According to r2SCAN+rVV10, a Cl atom (in Cl3Hf; bonded to Hf; accepting an H bond from N; one of 3 alike) of the adsorbed product of the step N-H* + HfCl4 → N-HfCl3* + HCl on θ-TaN(0001), with a full layer of NH in the places of the next N (1.12 nm⁻² coverage) (remark: an idealized termination; the product may have lower forms) has a bond length Cl-Hf of 2.41 Å, a hydrogen-bond length from H to its acceptor (accepted from N) of 2.24 Å and a height above the adsorbate-free surface's top heavy atom of 2.9 Å.
At the r2SCAN+rVV10 level, a Cl atom (in Cl2HfO; bonded to Hf; accepting an H bond from O; one of 2 alike) of the adsorbed product of the step O-HfCl3* + O → O-HfOCl2* + Cl (earlier: HfCl4 binds at O-H and loses Cl as HCl) on α-cristobalite SiO2(101) with 4.9 single silanols per nm² (coverage 0.61 per nm²) (remark: the product may have lower forms) shows a bond length Cl-Hf of 2.38 Å, a hydrogen-bond length from H to its acceptor (accepted from O) of 2.28 Å and a height above the adsorbate-free surface's top heavy atom of 2.0 Å.
At the r2SCAN+rVV10 level, a Cl atom (bonded to Hf of the surface; accepting an H bond from O) of reacted SiMe3Cl (split into C3H9Si (on O) and Cl (on Hf)) on hydroxylated monoclinic HfO2(-111), with 2.3 terminal OH and 2.3 bridging OH per nm² (coverage 0.76 per nm²) (remark: other products may be lower) shows a bond length Cl-Hf (to the surface) of 2.52 Å, a hydrogen-bond length from H to its acceptor (accepted from O) of 2.26 Å and a height above the adsorbate-free surface's top heavy atom of 0.5 Å.
According to r2SCAN+rVV10, a Cl atom (bonded to Hf, and to Co of the surface; one of 2 alike) of intact adsorbed HfCl4 on Co(0001) (clean surface) (1.19 nm⁻² coverage) has a bond length Cl-Hf of 2.45 Å, a bond length Cl-Co (to the surface) of 2.53 Å and a height above the adsorbate-free surface's top heavy atom of 2.7 Å.
At the r2SCAN+rVV10 level, a Cl atom (bonded to Hf, and to In of the surface) of intact adsorbed HfCl4 on clean surface of InGaZnO4 in the amorphous phase (0.86 nm⁻² coverage) (remark: one small patch, and a learned potential made the glass) shows a bond length Cl-Hf of 2.59 Å, a bond length Cl-In (to the surface) of 2.58 Å and a height above the adsorbate-free surface's top heavy atom of 0.5 Å.
At the r2SCAN+rVV10 level, a Cl atom (bonded to Hf) of intact adsorbed HfCp2Cl2 on Cu(111) (clean surface) (1.14 nm⁻² coverage) shows a bond length Cl-Hf of 2.40 Å and a height above the adsorbate-free surface's top heavy atom of 6.1 Å.
At the r2SCAN+rVV10 level, a Cl atom (bonded to Hf, and to Rh of the surface; one of 3 alike) of intact adsorbed HfCl4 on Rh(111) (clean surface) (1.01 nm⁻² coverage) shows a bond length Cl-Hf of 2.51 Å, a bond length Cl-Rh (to the surface) of 2.41 Å and a height above the adsorbate-free surface's top heavy atom of 2.5 Å.
According to r2SCAN+rVV10, a Cl atom (in Cl3Hf; bonded to Hf) of reacted HfCl4 (split into Cl3Hf (on Co and Si) and Cl (on Co and Si)) on CoSi2(111) (bare, Si-Co-Si termination) (0.91 nm⁻² coverage) (remark: other products may be lower) has a bond length Cl-Hf of 2.33 Å and a height above the adsorbate-free surface's top heavy atom of 3.5 Å.